Calculations on an O vacancy with added N near the interface of amorphous Al2O3 on amorphous InGaZnO4 (0.6 Å into the amorphous Al2O3 from interface 1) with HISS (remark: one site in one model; a metastable level in HSE06; the passivant doesn't stay bonded at the defect; the defect moves or rebonds away from this site; includes a wider rearrangement of the stack; its depth differs with its charge; the same calculation in HSE06 missed its lab check) yield an Et − Ev (+4/+3), a-InGaZnO₄ of 3.44 eV.
Calculations on Zn_Si near the a-SiO₂/a-InGaZnO₄ interface (0.8 Å into the amorphous SiO2 from interface 2, at a site bonded to 4 O) with r2SCAN (remark: one site in one model; a metastable level in HSE06; includes a wider rearrangement of the stack; involves a charge at which the stack's own anions bond to each other; not converged with the cell's size; the same calculation in HSE06 missed its lab check) yield an Et − Ev (0/-1), a-InGaZnO₄ of 0.66 eV.
Calculations on Mg on Ga's site with added H near the interface of amorphous HfO2 on amorphous InGaZnO4 (3.1 Å into the amorphous InGaZnO4 from interface 1) with HSE06 (remark: one site in one model; involves a charge at which the stack's own anions bond to each other; its depth differs with its charge; this method missed its lab check) yield an Et − Ev (+2/0), a-InGaZnO₄ of 1.46 eV.